First-principles data

[LAK on r2SCAN geometries] SiGe (F-43m) with V on 1.56% of the Si sites (3.7×10²⁰ cm⁻³), ordered alloy, periodic array of neutral dopants, at the undoped r2SCAN lattice, no spin-orbit coupling (remark: the same calculation in HSE06 missed its lab check): theoretical change in the band gap (undoped host with as many holes in jellium) = 0.007 eV, optical effective mass (undoped host with as many holes in jellium) = 0.314 m_e, unscreened plasma energy (undoped host with as many holes in jellium) = 1.27 eV
[r2SCAN+rVV10] carbon-bridged OSG (SiCOH) with bridging CH₂:O = 1:3 (model Si₃₂C₁₆O₄₈H₃₂), reaction Si-C + CH3OH → Si-OCH3 + H-C of one molecule with one Si-C bond, at one Si–C bond, 1.86 Å long, picked to give a low transition state, the attacked Si bound to 3 O and 1 C and the leaving C bound to 2 H and 2 Si at 110°, 110° and 112° to the bond, as it is before the molecule comes (remark: the glass is a bond-switching model): Bader charge of the attacked Si = 3.14 e, Bader charge of the leaving C = -1.50 e
[PBEsol ΔSCF on r2SCAN+rVV10 geometries] hydroxylated (0001) surface of wurtzite ZnO with 5.6 bridging OH groups per nm², surface Zn atom (bonded to 4 O; 1.2 Å below the adsorbate-free surface's top heavy atom) beside intact adsorbed H2S, adsorption density 0.92 nm⁻² (remark: its lab check passed, but had no case like this; the slab has an unscreened polarization field; the slab's own field lowers the top's lines by roughly 0.2 eV against the substrate's; at best metastable, as a reacted form is lower; a bond of the surface opens): core-level Zn 2p3/2 binding-energy shift (relative to the substrate's own line) = -0.01 eV
[harmonic transition-state theory on RPBE//rev-vdW-DF2] CH₃OH* → CH₂OH* + H* on Ru(101̄5) precovered with 1.2 dmpd nm⁻², 1.69 nm² cell, dmpd: 2,4-dimethylpentadienyl (remark: any barrier to entering the layer is left out): log10 of the reaction probability per collision from the gas (300 °C, if the layer doesn't block it) = -6.8
[r2SCAN+rVV10//rev-vdW-DF2] BH₃(ads) → BH₂(ads) + H(ads) on Mo(321) at a N(CH₃)₂ precoverage of 3.6 nm⁻², slab area 1.11 × 10⁻¹⁴ cm² per cell (remark: the same calculation in rev-vdW-DF2 missed its lab check on clean surfaces' barriers; any barrier to entering the layer is left out): energy of the transition state relative to the gas-phase reactant = -2.92 eV
[rev-vdW-DF2] bare Cu(111), band of the skeletal bend at CH bonded to two C and Cu (2 modes per cell) at the reacting site after the step RuCp2 → Ru(C5H5)* + C5H5*, 0.9 nm² cell (remark: such values missed their lab check in r2SCAN+rVV10; the product may have lower forms): harmonic wavenumber (intensity-weighted mean) = 573 cm-1
[rev-vdW-DF2] N(CH₃)₂-precovered (2.6 nm⁻²), Si-terminated NiSi₂(111) with adsorbed Ni(CH₂CHCH₂)₂, slab area 1.15 × 10⁻¹⁴ cm² per cell (remark: this method missed its lab check on clean surfaces): adsorption energy (negative if bound) = -2.12 eV, change in adsorption energy from the clean surface (positive if weaker) = 0.77 eV
[transition-state theory on rev-vdW-DF2//r2SCAN+rVV10] hydroxylated β-Ga2O3(010), with 5.8 terminal OH and 5.8 bridging OH per nm², reaction O-SnMe3* + H2O → O-SnMe2(OH)* + CH4 (co-reactant's ligand exchange; following O-H* + SnMe4 → O-SnMe3* + CH4; the grafted Sn is bonded to one O of the surface), 1.37 nm² cell (remark: r2SCAN+rVV10 missed its lab check on barriers): log10 of the rate constant of crossing the barrier in s⁻¹ (from the adsorbed state, 300 °C) = 1.4, log10 of the rate constant of crossing the barrier in s⁻¹ (from the adsorbed state, 400 °C) = 3.0
[RPBE] Nb in Im3̄m, substitutional S (remark: the same calculation in PBEsol missed its lab check): relaxation volume = -3.7 Å³, slope of the formation energy with tensile biaxial strain in the (110) plane (minimum over orientations) = -20 meV/%, slope of the formation energy with tensile biaxial strain in the (110) plane (maximum over orientations) = 60 meV/%, slope of the formation energy with tensile strain under uniaxial stress along [100] = 11 meV/%
[rev-vdW-DF2] Al(CH₃)₂Cl on the Al-precovered (14.3 atoms nm⁻²), Al/Co-terminated CoAl(110) surface, slab area 0.91 × 10⁻¹⁴ cm² per cell (remark: it may split as it lands): net Bader charge on the adsorbate = -0.98 e, work function change on adsorption = -0.13 eV, highest harmonic wavenumber of the adsorbate = 3016 cm-1
[HSE06 on r2SCAN geometries] amorphous In-Ga-Zn-O (In:Ga:Zn = 3:1:2), In atom (bonded to 6 O; 3.77 Å from the defect) at an O vacancy (charge +2; the missing O was bonded to 1 In, 1 Ga and 1 Zn; nearest metals Zn at 1.8 Å, Ga at 2.0 Å, In at 2.6 Å, In at 3.3 Å and In at 3.4 Å) (remark: such values missed their lab check, which had only other elements; a learned potential made the glass; the structure isn't a minimum in HSE06): quadrupole coupling C_Q of ¹¹⁵In = 229 MHz
[r2SCAN] amorphous indium zinc oxide with an atomic In:Zn ratio of 2:1, Zn atom (bonded to 5 O at 1.97 to 2.24 Å), defect-free, melt-quenched sample 7 (remark: such values missed their lab check; a learned potential made the glass): quadrupole coupling C_Q of ⁶⁷Zn = -8.7 MHz, field-gradient asymmetry η = 0.14
[ωB97M-V/SMD//B3LYP-D4] second transition state in the aqueous cleavage of the Si-C bond of Si(OH)F2-CH2SiH3 (a cluster model of SiC or SiCO) by two HF, 3 further explicit waters, etchant at 1 mol/L, its parts already together, associative path; at this point: Si-F forms and H transfer: Si-C Wiberg bond order (bond to the leaving group) = 0.71, intrinsic atomic orbital charge on the central Si = 1.90 e, intrinsic atomic orbital charge on the leaving C = -1.13 e, Si-F Wiberg bond order (forming bond) = 0.25
[r2SCAN] wurtzite AlN with Y on 8.33% of the cation sites, (0001) film at -3% biaxial strain, one quasi-random Al44Y4N48 cell, uniform polarization reversal through the layered hexagonal structure: spontaneous polarization (half the charge switched along c) = 142.0 μC/cm²
[RPBE] B diffusion along the coincidence interface of Rh(111) with TiN(001), 16:11 lattice match, 4.3° rotation, strains of 2.4% and -0.8% in TiN (remark: the same calculation in r2SCAN missed its lab check; an idealized interface): energy of the substitutional B above the most stable state of B there = 1.22 eV, energy of the interstitial B above the most stable state of B there = 0.00 eV
[PBEsol on HSE06 geometries] zircon-type HfSiO₄, Hf-site Sc, charge +1, spin 1, about C1 symmetry, nucleus: O with 1 Si at 1.67 Å, 1 Hf at 2.15 Å and 1 Sc at 2.77 Å, 2.87 Å from the atom with the most spin (remark: a lower, rearranged state exists): isotropic ¹⁷O hyperfine coupling a = -12.1 MHz, axial ¹⁷O hyperfine coupling b (A∥ = a + 2b) = -31.3 MHz, quadrupole coupling eQVzz/h of ¹⁷O = -5.88 MHz, net spin on the atom (in its Voronoi cell) = 0.463 electrons